Computed values

polar orthorhombic (Pca21) Hf0.5Zr0.5O2 with Gd on 6.25% of the cation sites and compensating vacancies on 1.56% of the O sites, (001) film at -1% biaxial strain, one quasi-random Hf15Zr15Gd2O63 cell, uniform polarization reversal through the tetragonal structure by HSE06 on r2SCAN+rVV10 geometries (remark: not checked against measurements) => energy barrier to polarisation reversal, ΔEb 45.0 meV per formula unit
aqueous cleavage of the Si-O bond of SiF2-O in the ring SiF2O(SiH2O)3 (a cluster model of SiO2) by water, associative mechanism in pure water, 3 extra explicit H2O, alternative to the lowest-energy path found by r2SCAN-D4/SMD//B3LYP-D4 (remark: this method missed its lab check) => Gibbs free energy barrier at 25 °C (largest rise from the reactants or any preceding minimum) 42.0 kJ mol⁻¹
freestanding (111)-oriented ZrO2 thin film 4 cation layers thick, cut from the ferroelectric orthorhombic Pca2_1 phase, c-axis polarization, per 46 Å² cell: 1 extra F⁻ on the positive side, 1 F in place of O on the negative side by r2SCAN+rVV10 (remark: not checked against measurements) => surface energy σ (mean of both faces, relative to the crystal and free HF and H2O at 0 K) 0.99 J/m^2, relative energy (references: monoclinic P21/c bulk, free HF and free H2O, 0 K) 390.1 meV per cation, energy of the parent bulk crystal relative to the bulk monoclinic (P21/c) phase 34.8 meV per cation, ΔE_rxn per surface charge pair for bare slab + HF → modified slab + H2O -3.204 eV, vacuum level step across the film (positive-polarization side minus negative-polarization side) 0.30 eV, ionization energy shift with respect to the bare film (referenced to the bulk band edge, average of both faces) -0.04 eV
4H-SiC, P_{Si}-V_{Si} associate, 4H polytype, charge -1, spin 1, on the hexagonal site of Si and the quasi-cubic site of Si, about Cs symmetry, nucleus: Si with 4 C at 1.82 to 1.92 Å, 3.68 Å from the atom with the most spin by PBEsol on HSE06 geometries => atomic spin population (Voronoi partitioning) 0.007 electrons
C2H2 adsorbed on Si-terminated MnP-type RhSi(011) (axes b < a < c) by rev-vdW-DF2 => d(C_ads–Si_surf), shortest 1.88 angstrom, d(C_ads–Rh_surf), shortest 2.27 angstrom, r(C–H) within the adsorbate 1.10 angstrom, d_C–C of the adsorbed species 1.41 angstrom
reaction Ru(CH2CHCHCH2)(PhEt)* → Ru(CH2CHCHCH)(PhEt)* + H* on Ru(0001) precovered with 7.5 H per nm², 1.59 nm² cell, PhEt: ethylbenzene by rev-vdW-DF2 (remark: this method missed its lab check on clean surfaces' barriers; the barrier may be far too high, as the path may not begin at the reactant's lowest pose) => ETS − EIS, with the adsorbed reactant as initial state 0.80 eV, transition-state energy relative to the gas-phase reactant -2.34 eV, transition-state energy relative to that on the clean surface, both referenced to the gas phase 0.56 eV
gas-phase electron-impact dissociative ionization GaH3(OH2) + e⁻ → GaH3⁺ (weakly bound complex) + H2O + 2e⁻ by CCSD(T)//ωB97X-D3(BJ) (remark: not checked against measurements) => thermochemical threshold at 0 K 10.75 eV
polar orthorhombic (Pca21) Hf0.5Zr0.5O2 with Ge on 6.25% of the cation sites, (001) film at +1% biaxial strain, one quasi-random Hf15Zr15Ge2O64 cell, single domain, axis 1 the long one and 3 along the polarization as counted from fluorite by DFT (PBEsol) (remark: not checked against measurements) => piezoelectric coefficient e33 -1.95 C/m², piezoelectric coefficient e31 -2.84 C/m², piezoelectric coefficient e32 -1.85 C/m², piezoelectric coefficient e15 -0.57 C/m², piezoelectric coefficient e24 0.74 C/m²
clean (111) facet of Pt, reaction Hacac → acac* + H* (by O-H scission; Hacac = acetylacetone (enol)), 1.07 nm² surface unit cell, gas-phase pressure of 10 Pa by transition-state theory on r2SCAN+rVV10 (remark: this method missed its lab check on sticking probabilities; assumes that the H is carried off; its electronic state is in doubt) => log10(net TOF / s⁻¹) at 150 °C, without competing reactions 4.4, log10(net TOF / s⁻¹) at 250 °C, without competing reactions 4.4, log10(net TOF / s⁻¹) at 350 °C, without competing reactions 4.3, log10(net TOF / s⁻¹) at 450 °C, without competing reactions 4.3
aqueous cleavage of the Si-H bond of SiH(SiH3)2-H (a cluster model of silicon) by OH⁻ with N(CH3)4⁺, extra explicit H2O: 3, etchant: 1 mol/L, preassociated, mechanism: associative by ωB97M-V/SMD//B3LYP-D4 (remark: this method missed its lab check) => electronic complexation energy (reactant complex minus separated reactants) -22.8 kJ mol⁻¹, electronic energy change from the separated reactants to the first transition state (forming the Si-O bond) -19.5 kJ mol⁻¹, first-intermediate (adduct) electronic energy relative to the free reactants -35.6 kJ mol⁻¹, ΔE_elec of INT2 (bond broken, new group on the center) vs. separated reactants 5.9 kJ mol⁻¹, third-step (H transfer) transition-state electronic energy relative to the reactants at infinite separation 8.2 kJ mol⁻¹, ΔEel(separated reactants → product complex) -94.4 kJ mol⁻¹
amorphous 3:1:2 indium-gallium-zinc oxide, O atom (bonded to 2 In and 1 Zn; to 3 In and 1 Zn without the defect; 2.50 Å from the defect) at an O vacancy holding one H (charge +1; as H on metal; the missing O was bonded to 3 In; nearest metals In at 2.1 Å, In at 2.2 Å, In at 2.6 Å, Zn at 3.3 Å and Zn at 3.5 Å) by DFT (r2SCAN) (remark: not checked against measurements; a learned potential made the glass; without the cell's charged background, about 0.2 eV higher per unit of positive charge; with the core hole its sign may differ) => O 1s BE shift (initial state only) vs. mean O BE of the defect-free film 0.00 eV, initial-state O 1s core-level binding energy shift relative to the same atom in the defect-free structure -0.06 eV
SiH3CH3(ads) on W(110) by detailed balance with unit sticking on RPBE//rev-vdW-DF2 (remark: the same calculation in rev-vdW-DF2 missed its lab check on binding energies) => common logarithm of the desorption rate coefficient k_des in s⁻¹ at 200 °C -6.3, common logarithm of the desorption rate coefficient k_des in s⁻¹ at 300 °C -2.3, common logarithm of the desorption rate coefficient k_des in s⁻¹ at 400 °C 0.4